amorphous InGaZnO4 (cooled at 270 K/ps), O atom (bonded to 1 Ga and 3 Zn at 1.91 to 2.12 Å), defect-free, quenched sample 2 by DFT-r2SCAN (remark: such values missed their lab check; a learned potential made the glass) => ¹⁷O quadrupolar coupling constant C_Q 2.94 MHz, η_Q 0.80